Calculated properties

Crystal, Symmetry, System, Functional, Remark, Result
Sr₂GeO₄, "Pna2₁, no. 33", point defect Niᵢ, "the study of a defect (r²SCAN, against HSE06's band edges)", -, "defect formation energy (DFE) with E_F at the center of the band gap, under defect-favoring growth conditions 1.78 eV; midgap interstitial formation energy E_form relative to the elemental phase 1.78 eV"
Th2Ga, I4/mcm, -, r²SCAN+rVV10, -, magnetic moment per atom 0.00 μB/atom
Ba₂Zr₃S₈, "C2/m, no. 12", -, r²SCAN+rVV10, -, calculated density 3.96 g/cm³; decomposition energy (negative if stable) 139 meV per atom; cohesive energy 5.56 eV atom⁻¹
Ba₂₄W₆TcSbO₄₈, "Fm3̄m, no. 225", -, r2SCAN, -, calculated energy band gap 1.72 eV
Ca₇MgF₁₆, "Fm3̄m, no. 225", -, PBE0, -, magnetic moment per atom 0.00 μB/atom
Hf₅C₄O (310), "I4/m, no. 87", -, r2SCAN, -, work function Φ 2.98 eV
GdNiO3, Pnma, -, r2SCAN, -, calculated energy band gap 0.18 eV
KBaPrWO6, F-43m, -, HSE06, 4f levels left out, calculated smallest valence-to-conduction band separation at the same k-point 3.90 eV; calculated energy gap including spin-orbit interaction 3.83 eV